When Tl3Dy2ErTe6 (C2/m, monoclinic) is calculated with r2SCAN+rVV10 (remark: 4f levels left out), the calculated minimum direct band gap is 1.36 eV, the calculated Eg^SOC is 0.61 eV and the calculated minimum direct band gap with spin-orbit coupling is 1.10 eV.

We ran HSE06 on NiSeO2 (P1, triclinic) and found that its calculated minimum direct band gap is 2.54 eV.

When Cr2PaTiO8 (I-4m2) is calculated with HSE06, the calculated minimum direct band gap is 2.52 eV and the calculated Eg^SOC is 2.23 eV.

We ran HSE06 on LiCoCrO4 (C2/c) and found that its calculated minimum direct band gap is 2.00 eV.

We ran HSE06 on InAlIrO6 (P-31c) and found that its calculated minimum direct band gap is 1.80 eV.

When Tl2AuF8 (C2/m, monoclinic) is calculated with r²SCAN, the calculated minimum direct band gap is 0.20 eV and the calculated Eg^SOC is 0.00 eV.

We ran HSE06 on Cs6AuH3F2 (C2/m, monoclinic) and found that its calculated minimum direct band gap is 2.86 eV, its calculated Eg^SOC is 2.80 eV and its calculated minimum direct band gap with spin-orbit coupling is 2.80 eV.

When Rb2OsOCl5 (I4mm) is calculated with HSE06, the calculated minimum direct band gap is 1.68 eV.